Computed values

Within r2SCAN, Al substituting for Ni at the coincidence interface of NiAl(110) with Si-terminated 3C-SiC(111) (single antisite per 1.16 nm², domain-matched 10:14 in surface cells, rotated 10.9°, residual strain of 1.4% and -0.6% in the SiC) (remark: not checked against measurements; an idealized interface, with no sites tried inside the SiC; includes a transfer of charge that parted faces wouldn't have) is found to have a free-surface segregation energy from a substitutional site in bulk NiAl (negative if bound) (antisite atom on the SiC fracture surface) of -1.71 eV.